Calculated properties

Task: estimate the r²SCAN0 result for the point defect Bi_Se (site 2 of 3) in ordered RbSbS₀.₅Se₁.₅ in P1 (substitution level 1/12) (remark: doubtful: the k-mesh, or the interpolation on it, may be too coarse).
Answer: calculated largest energy gap near the Fermi level 1.597 eV and calculated electronic gap between occupied and empty levels 1.597 eV